At the rev-vdW-DF2 level, an atomic Br adlayer on the Mo/Si-terminated (110) surface of tetragonal MoSi2 (slab cell with a surface area of 1.25 nm²) (remark: not checked against measurements; the surface itself rearranges) shows an adlayer formation energy per adsorbate at 8.8/nm², with gas-phase Br2 as the reference state of -1.56 eV, an adlayer formation energy per adsorbate at 9.6/nm², with gas-phase Br2 as the reference state of -1.50 eV and an adlayer formation energy per adsorbate at 10.4/nm², with gas-phase Br2 as the reference state of -1.35 eV. At the rev-vdW-DF2 level, F-covered RuAl(100) surface with Al termination (atomic F adlayer) (slab cell with a surface area of 1.07 nm²) (remark: not checked against measurements) shows an adlayer formation energy per adsorbate at 0.9/nm², with gas-phase F2 as the reference state of -4.75 eV, an adlayer formation energy per adsorbate at 5.6/nm², with gas-phase F2 as the reference state of -4.50 eV, an adlayer formation energy per adsorbate at 9.3/nm², with gas-phase F2 as the reference state of -4.36 eV and an adlayer formation energy per adsorbate at 16.7/nm², with gas-phase F2 as the reference state of -4.08 eV. At the rev-vdW-DF2 level, adsorbed layer of Ti atoms on Si-terminated C54-TiSi2(111) (slab cell with a surface area of 1.36 nm²) (remark: not checked against measurements) shows an E_f per adsorbate at 0.7 nm⁻² (average, referenced to bulk Ti) of -0.23 eV, an E_f per adsorbate at 2.9 nm⁻² (average, referenced to bulk Ti) of -0.21 eV and an E_f per adsorbate at 17.6 nm⁻² (average, referenced to bulk Ti) of -0.03 eV. According to optB88-vdW//rev-vdW-DF2, Al(CH3)/Ru(0001) (slab cell with a surface area of 1.02 nm²) (remark: not checked against measurements; lies above a mixture of thinner and denser layers in rev-vdW-DF2) has an E_f per adsorbate at 2.9 nm⁻² (average, referenced to Al(s), CH4(g) and H2(g)) of -1.25 eV and an E_f per adsorbate at 3.9 nm⁻² (average, referenced to Al(s), CH4(g) and H2(g)) of -1.31 eV. According to RPBE//rev-vdW-DF2, cyclopentadienyl on the Rh(211) surface (slab cell with a surface area of 1.07 nm²) (remark: not checked against measurements) has a mean reaction energy per adsorbate for forming the adlayer from CH4(g) and H2(g), at 0.9 nm⁻² of 5.26 eV, a mean reaction energy per adsorbate for forming the adlayer from CH4(g) and H2(g), at 1.9 nm⁻² of 5.33 eV, a mean reaction energy per adsorbate for forming the adlayer from CH4(g) and H2(g), at 2.8 nm⁻² of 5.71 eV and a mean reaction energy per adsorbate for forming the adlayer from CH4(g) and H2(g), at 3.7 nm⁻² of 6.32 eV. According to RPBE//rev-vdW-DF2, an adlayer of N(CH3)2 on Mo(111) (1.2 nm² cell) has an integral formation energy per adsorbate at 5.8 nm⁻² coverage, vs. CH4(g), NH3(g) and H2(g) of 2.52 eV. At the optB88-vdW//rev-vdW-DF2 level, Si adatom layer on Si-terminated CoSi2(111) (slab cell with a surface area of 1.12 nm²) (remark: not checked against measurements; lies above a mixture of thinner and denser layers in rev-vdW-DF2) shows a mean reaction energy per adsorbate for forming the adlayer from SiH4(g) and H2(g), at 2.7 nm⁻² of -0.01 eV, a mean reaction energy per adsorbate for forming the adlayer from SiH4(g) and H2(g), at 5.4 nm⁻² of 0.03 eV, a mean reaction energy per adsorbate for forming the adlayer from SiH4(g) and H2(g), at 8.1 nm⁻² of -0.05 eV, a mean reaction energy per adsorbate for forming the adlayer from SiH4(g) and H2(g), at 10.8 nm⁻² of -0.10 eV and a mean reaction energy per adsorbate for forming the adlayer from SiH4(g) and H2(g), at 13.5 nm⁻² of -0.15 eV. At the RPBE//rev-vdW-DF2 level, CH3C/Ir(211) (slab cell with a surface area of 1.09 nm²) shows a mean reaction energy per adsorbate for forming the adlayer from CH4(g) and H2(g), at 0.9 nm⁻² of 1.37 eV, a mean reaction energy per adsorbate for forming the adlayer from CH4(g) and H2(g), at 2.7 nm⁻² of 1.43 eV, a mean reaction energy per adsorbate for forming the adlayer from CH4(g) and H2(g), at 3.7 nm⁻² of 1.45 eV, a mean reaction energy per adsorbate for forming the adlayer from CH4(g) and H2(g), at 4.6 nm⁻² of 1.48 eV, a mean reaction energy per adsorbate for forming the adlayer from CH4(g) and H2(g), at 5.5 nm⁻² of 1.50 eV and a mean reaction energy per adsorbate for forming the adlayer from CH4(g) and H2(g), at 7.3 nm⁻² of 1.73 eV. At the optB88-vdW//rev-vdW-DF2 level, Pt adatoms on the Si-terminated (011) surface of PtSi (axes b < a < c) (slab cell with a surface area of 1.58 nm²) (remark: not checked against measurements; the surface itself rearranges; may be far too high, as forms that rebuild the surface were set aside) shows an E_f per adsorbate at 17.7 nm⁻² (average, referenced to bulk Pt) of 0.00 eV. At the optB88-vdW//rev-vdW-DF2 level, a layer of Zr adatoms on Si-terminated ZrSi2(021) (lattice parameters c < a < b) (slab cell with a surface area of 0.92 nm²) (remark: not checked against measurements; the surface itself rearranges; at best metastable in rev-vdW-DF2; may be far too high, as forms that rebuild the surface were set aside) shows an E_f per adsorbate at 13.1 nm⁻² (average, referenced to bulk Zr) of 0.01 eV. According to optB88-vdW//rev-vdW-DF2, N(CH3)2/NbSi2(10-12) adlayer system with Si termination (slab cell with a surface area of 1.53 nm²) (remark: not checked against measurements) has an integral formation energy per adsorbate at 0.7 nm⁻² coverage, vs. CH4(g), NH3(g) and H2(g) of 0.50 eV, an integral formation energy per adsorbate at 2.0 nm⁻² coverage, vs. CH4(g), NH3(g) and H2(g) of 0.53 eV, an integral formation energy per adsorbate at 3.3 nm⁻² coverage, vs. CH4(g), NH3(g) and H2(g) of 0.78 eV and an integral formation energy per adsorbate at 3.9 nm⁻² coverage, vs. CH4(g), NH3(g) and H2(g) of 0.85 eV. According to r2SCAN+rVV10//rev-vdW-DF2, C2H5/Ni(111) (slab cell with a surface area of 0.85 nm²) (remark: not checked against measurements; a forced packing, past saturation) has a mean reaction energy per adsorbate for forming the adlayer from CH4(g) and H2(g), at 9.4 nm⁻² of 1.93 eV and a mean reaction energy per adsorbate for forming the adlayer from CH4(g) and H2(g), at 10.6 nm⁻² of 2.25 eV.